the gas-phase dissociative ionization e⁻ + PhCOOH → C7H5O2 (SMILES [O]C(=O)c1ccccc1) + H⁺ + 2 e⁻ (parent molecule: benzoic acid) was studied in r2SCAN-D4//ωB97X-D3(BJ), where its E_th (thermochemical, 0 K) equals 17.86 eV.
Within ωB97M-V//ωB97X-D3(BJ), the gas-phase electron-impact dissociative ionization e + CBr3 → CBr2⁺ + Br + 2e (remark: not checked against measurements) is found to have an E_th (thermochemical, 0 K) of 11.04 eV.
Within B2GP-PLYP-D3(BJ)//ωB97X-D3(BJ), dissociative electron ionisation of an isolated NbF5(AsH3) molecule into NbF5⁺, neutral AsH3 and 2 outgoing electrons (remark: not checked against measurements) is found to have an E_th (thermochemical, 0 K) of 13.72 eV.
Within PBE0-D3(BJ)//ωB97X-D3(BJ), the electron-induced loss of a singly charged fluorine cation from gas-phase SnF2Br leaving neutral SnFBr and 2 free electrons (remark: not checked against measurements) is found to have an E_th (thermochemical, 0 K) of 20.22 eV.